Simulation summary

Crystal, Symmetry, System, Theory, Remark, Formation energy [eV per atom]
Nb3Sb, Pm-3n, -, OFR2, -, -0.33
MgMnW2O8, P2, 1 + 1 superlattice, r²SCAN, not the ground state, -2.48